First-principles data

Q: What does r2SCAN give for Ti5Nb5Si6 in Amm2?
A: The cell parameter a is 5.103 Å, the unit-cell parameter b is 13.19 Å and the unit-cell edge length c is 7.397 Å.

Task: estimate the PBEsol result for Li substituting for Cu in Ni2CuZn5 in I4/mmm (1 in 4).
Answer: ΔE$_{sub}$ -0.1 eV

Q: What does PBEsol give for a neutral missing N atom in Zr$_{4}$N in Pm$\bar{3}$m (supercell size: 40 atoms)?
A: The DOS near E$_{F}$ (about ±0.4 eV) is 0.885 states/eV per atom.

Q: What does PBEsol give for Zn substituting for In (11-fold site) in Pt2In3 in P-3m1 (1 in 18)?
A: The DOS near E$_{F}$ (about ±0.4 eV) is 0.248 states/eV per atom.

Task: estimate the r2SCAN result for a (110) slab of AlNi$_{2}$V in P4/mmm (film thickness 7.5 Å) (remark: doubtful: the cells may be in different spin or electronic states, so their differences needn't come from the stated change).
Answer: DOS near E$_{F}$ (about ±0.2 eV) 0.762 states/eV per atom

Task: estimate the DD-PBE0 result for Sc substituting for Hf in vacancy-ordered double perovskite Rb2HfCl6 in Fm-3m (1 in 4) (remark: doubtful).
Answer: net spin magnetic moment per cell 1 μB

Q: What does r2SCAN give for a neutral missing Au atom in Zn$_{2}$Au$_{2}$Pd in R$\bar{3}$m (supercell size: 35 atoms)?
A: The mean radial displacement of the defect's first coordination shell (positive outward) is -0.123 Å and the largest atomic shift in the host crystal is 0.356 Å.

Task: estimate the optB88-vdW result for Zn$_{2}$HfMg in Fm$\bar{3}$m.
Answer: DOS near E$_{F}$ (about ±0.4 eV) 0.338 states/eV per atom

Q: What does r2SCAN give for a (100) slab of Rh2O3(II)-type iron(III) oxide (film thickness 3.4 Å)?
A: The average nearest-neighbor distance is 1.918 Å, the distance between the top and bottom atomic planes of the slab is 2.355 Å and the minimum interatomic distance is 1.898 Å.

Q: What does vdW-DF3-opt2 give for Al$_{3}$ZrHf in C2?
A: The calculated energy band gap is 0.0 eV.

Q: What does r2SCAN give for Y4Ir3Au in P4/mmm?
A: The cell parameter a is 3.409 Å, the unit-cell edge length c is 14.27 Å, the crystallographic density D$_{x}$ is 11.31 g/cc, the average nearest-neighbor distance is 2.968 Å and the average bond length from Au to its 14 closest atoms is 3.273 Å.

Q: What does PBEsol give for CrTa$_{2}$Se$_{4}$Te$_{2}$ in P3m1 (remark: not the ground state; doubtful)?
A: The DOS near E$_{F}$ (about ±0.4 eV) is 0.642 states/eV per atom.

Q: What does r2SCAN give for the (001) surface of Ta2RuPt in C2/m (9.7 Å film)?
A: The DOS near E$_{F}$ (about ±0.2 eV) is 0.696 states/eV per atom.

Q: What does rMS-RPBEl give for a (100) slab of In$_{2}$Ag$_{3}$Ca$_{2}$ in C2/m (film thickness 5.1 Å)?
A: The WF is 3.2 eV.

Task: estimate the r2SCAN result for Zn$_{3}$BeSeTe$_{3}$ in Cm.
Answer: m$_{e}$* 0.19 mₑ

Task: estimate the r2SCAN result for a two-dimensional crystal of SnGeO$_{3}$ in R$\bar{3}$ (layer count 2).
Answer: calculated energy band gap 2.8 eV